First-principles data

With HSE06+D3, we obtain for CuZnSeBr (Pmmn) a net magnetic moment of 0.00 μB/atom.